DFT-r2SCAN gives a H interstitial defect in Ni₄SiTb (Cmmm, no. 65) (remark: 4f moments left out) a H binding energy (one added atom) of 0.21 eV, a volume change on inserting one H atom of 2.7 Å^3 and a net cell magnetic moment change ΔM for one added H atom of 0.00 μB.
DFT-r2SCAN gives AlCo₃Fe₂(101̄2) surface (P3̄m1, no. 164) a specific surface energy of 2.61 J/m².
Measurements on BaCeO3 (Pnma) find a formation enthalpy of -1686.5 kJ/mol (298.15 K, calorimetry). DFT-HSE06 predicts that BaCeO3 (Pnma) has a ΔE_f of -3.20 eV per atom.
DFT-r2SCAN predicts that Ge₂PtSr (Immm, no. 71) has a density ρ of 8.44 g cm⁻³, a ΔE vs. competing phases of 34 meV per atom, an atomisation energy per atom of 4.56 eV per atom and a DOS(E_F) of 0.34 per eV per atom.
the study of a defect (r2SCAN+rVV10, against HSE06's band edges) predicts that a P interstitial defect in FSbSe₂Sr (P4/nmm, no. 129) has a defect formation energy at mid-gap under the most favorable growth conditions of 0.54 eV and a ΔE_f of the interstitial (E_F at mid-gap, μ of the pure element) of 0.54 eV.
DFT-r2SCAN gives ZrCo4Ga3 (P4/mmm) a highest magnetic moment on any atom of 1.04 μB, a magnetization of 0.00 T, a magnitude of the spin polarisation P at the Fermi energy of 0.00 % and an energy gain of the FM state over the most stable alternative spin configuration of -48 meV per magnetic atom.
DFT-r2SCAN gives Mn₂Pd₇Sn₃(0001) surface (P3̄m1, no. 164) a specific surface energy of 1.26 J/m².
r2SCAN+U predicts that Fe₂O₉P₂Sr (Pnma, no. 62) has a magnetic moment of 0.00 μB/atom.
r2SCAN+rVV10 gives GaSnY₂ (Amm2, no. 38) a modulus of elasticity in shear of 50 GPa and a Young's modulus E of 123 GPa.
DFT-r2SCAN gives N₄Sc₅Zr (Cm, no. 8) a magnetic moment of 0.00 μB/atom.
r2SCAN+rVV10 predicts that Ti5Bi (P21/m) has an average volume per atom of 18.3 Å3/atom.
r2SCAN+rVV10 predicts that Se₃Sn(101̄) surface (P2₁/m, no. 11) has a specific surface energy of 0.24 J/m².